First-principles data

## W2TaMo3 (Cmm2)
EAM (force field) results
V/N: 16.1 Å3/atom

## AgAlSiTe4 (I-4)
r2SCAN results
V/N: 31.1 Å3/atom